DFT results

formula	symmetry	theory	mixing energy relative to HfSiO₄ and HfTiO₄ in the I41/amd structure [meV per atom]
tetragonal TiHf₂SiO₈	I4̄m2	LDA	10.80